First-principles data

a free-standing (111) film of 5 cation layers cut from polar orthorhombic (Pca21) HfO2, polar axis c, with 1 × (F⁻ added on the positive face and O replaced by F on the negative face) per 45 Å² cell / r2SCAN+rVV10 (remark: not checked against measurements) / cation-plane spacing d(1–2), numbered inwards from the face at the positive end of the polarisation: 2.942 Å / cation-plane spacing d(2–3), numbered inwards from the face at the positive end of the polarisation: 2.936 Å / cation-plane spacing d(3–4), numbered inwards from the face at the positive end of the polarisation: 2.943 Å / cation-plane spacing d(4–5), numbered inwards from the face at the positive end of the polarisation: 2.927 Å
Pca2_1 Hf0.5Zr0.5O2 (100) slab in vacuum (6 cation layers), alternating hafnium and zirconium planes, polar along c, strained -1.5% in both in-plane directions, both faces bare / r2SCAN+rVV10 (remark: not checked against measurements) / cation-plane spacing d(1–2), numbered inwards from the face at the positive end of the polarisation: 2.685 Å / cation-plane spacing d(2–3), numbered inwards from the face at the positive end of the polarisation: 2.672 Å / cation-plane spacing d(3–4), numbered inwards from the face at the positive end of the polarisation: 2.664 Å / cation-plane spacing d(4–5), numbered inwards from the face at the positive end of the polarisation: 2.673 Å / cation-plane spacing d(5–6), numbered inwards from the face at the positive end of the polarisation: 2.696 Å